First-principles data

| formula | symmetry | method | remark | E_form [eV atom⁻¹] |
|---|---|---|---|---|
| Li9NTe3 | Pm-3m | PET-OMat-S (machine-learned potential) | - | -0.84 |
| Rb₃Cl₂Br | P3̄m1 | SevenNet-0+D3(BJ) (machine-learned potential) | - | -2.09 |
| Ti3Hf | Amm2 | GGA-PBEsol | doubtful: it relaxed to a cell whose proportions differ from the given one's by over 8% | 0.04 |
| Ag₄ICl₃ | Pm3̄m | RPA@r²SCAN | - | -0.52 |
| Rh2AuGe | P4/mmm | GGA-PBEsol | - | -0.12 |
| Rb₂HgF₅ | P4/mmm | vdW-DF3-opt2 | - | -2.04 |
| CuHf3N4 | Pm-3m | GGA-PBEsol | - | -1.47 |
| Sn3Ge3Pb2 | R3m | r²SCAN | - | 0.12 |
| MgHg₆Se₅Te₂ | R3m | GGA-PBEsol | - | -0.29 |
| CdHfN2 | I41/amd | GGA-PBEsol | - | -0.80 |
| CaIr₂As₂ | I4/mmm | r²SCAN | - | -0.63 |
| MgY₃S | Pm3̄m | SCAN | doubtful: it includes the strain energy of another functional's geometry | -0.87 |
| Ba₂ZrS₂Se₂ | I4/mmm | DFT-LDA | doubtful: it includes the strain energy of another functional's geometry | -2.11 |
| Ti₂TaAl₃ | Cmmm | OFR2 | - | -0.38 |
| Na₂ThPbSeS₃ | Pm | HSE | - | -1.47 |
| InAlO₃ | C2/m | rVV10 | - | -2.39 |